First-principles data

LAK on r2SCAN geometries run on amorphous In-Ga-O with In:Ga = 1:1, Ga atom (neighbours O at 1.84, 1.88 and 1.92 Å; H at 1.55 Å; nearest metal In at 3.02 Å; 1.55 Å from the defect) at interstitial H (charge -1; as H on metal; nearest metals Ga at 1.5 Å, In at 2.3 Å, Ga at 3.2 Å, In at 3.3 Å and Ga at 3.3 Å) (remark: such values missed their lab check; a learned potential made the glass; usually not the lowest form at this charge) finished: C_Q(⁷¹Ga) = -29.5 MHz, ηQ = 0.59
HSE06 on r2SCAN geometries run on amorphous Ga-Zn-O with Ga:Zn = 5:1, O atom (neighbours Ga at 1.80 Å (which has 3 O), Ga at 1.82 Å (4 O); 3.53 Å from the defect) at an O vacancy holding one H (charge 0; as H on metal; the missing O was bonded to 3 Ga; nearest metals Ga at 1.8 Å, Ga at 1.9 Å, Ga at 2.5 Å, Ga at 3.0 Å and Zn at 3.0 Å) (remark: not checked against measurements; a learned potential made the glass; this form is never the stable one in HSE06) finished: oxygen-17 isotropic hyperfine coupling (HFC) = -33.1 MHz, principal ¹⁷O hyperfine coupling constant of smallest magnitude = -3.8 MHz, principal ¹⁷O HFCC (middle in magnitude) = -4.7 MHz, largest-magnitude principal component of the oxygen-17 hyperfine interaction = -91.0 MHz
PBEsol run on non-polar orthorhombic (Pbcn) Hf0.5Zr0.5O2 with C on 3.12% of the anion sites and compensating vacancies on 3.12% of the O sites, σ = 0, single SQS configuration, Hf16Zr16C2O60 (remark: not checked against measurements) finished: relative energy with respect to the ferroelectric Pca2_1 phase = 151.6 meV per formula unit
r2SCAN run on amorphous In-Ga-Zn oxide (In:Ga:Zn = 3:1:1), O atom (bonded to 2 In and 1 Ga; 2.57 Å from the defect) at interstitial H (charge -1; as H on metal; nearest metals In at 1.9 Å, In at 2.0 Å, Zn at 2.7 Å, Ga at 2.9 Å and In at 3.4 Å) (remark: such values missed their lab check; a learned potential made the glass; usually not the lowest form at this charge; the sign means little, as η is near 1) finished: nuclear quadrupole coupling constant C_Q of ¹⁷O = -5.21 MHz, ηQ = 0.96
HSE06 run on an O vacancy with added 2 H near the interface of orthorhombic Hf0.5Zr0.5O2(100) on amorphous SiO2, 0.3 Å into the orthorhombic Hf0.5Zr0.5O2 from interface 1 (remark: one site in one model; a metastable level; the passivant doesn't stay bonded at the defect; its depth differs with its charge; this method missed its lab check) finished: ε(+3/+2) above the valence band of orthorhombic-phase Hf0.5Zr0.5O2 = 1.47 eV
ωB97X-D3(BJ) run on gaseous S(NEtMe)2⁺, doublet, cation of: bis(ethylmethylamido)sulfur finished: minimum S–N distance between central atom and ligand = 1.599 Å, longest centre–ligand distance r_max(S–N) = 1.656 Å, nitrogen–sulfur–nitrogen angle = 109 °
r2SCAN run on Ru [Fm-3m], in hydrostatic tension (remark: run without spin, though a magnetic state lies lower at the highest stress; past the first instability in r2SCAN) finished: hydrostatic tensile stress at a mean linear strain of 4% = 29.3 GPa, hydrostatic tensile stress at a mean linear strain of 6% = 37.8 GPa, hydrostatic tensile stress at a mean linear strain of 8% = 43.4 GPa, hydrostatic tensile stress at a mean linear strain of 10% = 46.7 GPa, hydrostatic tensile stress at a mean linear strain of 12% = 48.4 GPa, hydrostatic tensile stress at a mean linear strain of 14% = 48.8 GPa
G0W0@ωB97X-D3(BJ)//ωB97X-D3(BJ) run on gaseous MoCp2Br2, name: dibromobis(cyclopentadienyl)molybdenum (remark: not checked against measurements) finished: IE of occupied level 13, numbered from the top with degenerate levels merged = 14.6 eV, IE of occupied level 14, numbered from the top with degenerate levels merged = 14.7 eV, IE of occupied level 15, numbered from the top with degenerate levels merged = 14.9 eV, IE of occupied level 16, numbered from the top with degenerate levels merged = 18.3 eV, IE of occupied level 17, numbered from the top with degenerate levels merged = 18.7 eV, IE of occupied level 18, numbered from the top with degenerate levels merged = 19.0 eV